DFT results

We ran HISS on an N dangling bond (backed by two Si) near the interface of SiO2 on Si3N4 (model 2) (5.1 Å into the a-Si₃N₄ from interface 1) (remark: one site in one model; the same calculation in HSE06 missed its lab check) and found that its (0/-1) charge transition level above the VBM of amorphous Si₃N₄ is 1.64 eV.